In4Te2SeS in #160, under biaxial strain of +2.25% in the (0001) plane / HSE06+D3 / calculated band gap: 0.65 eV